Ti(NMe2)4 adsorbed on bare CoSi2(111), ending in a Si-Co-Si trilayer, not dissociated, surface concentration 0.91E14 cm-2
functional: r2SCAN+rVV10
net charge of the adsorbed species by Bader partitioning: -0.91 e
adsorbate-induced work function change: -2.08 eV

C2H2 adsorbed on TiN(111), with a full layer of NH in the places of the next N, coverage 1.08 per nm², intact
functional: r2SCAN+rVV10
remark: an idealized termination; some Bader basins are ill defined
net charge of the adsorbed species by Bader partitioning: 0.74 e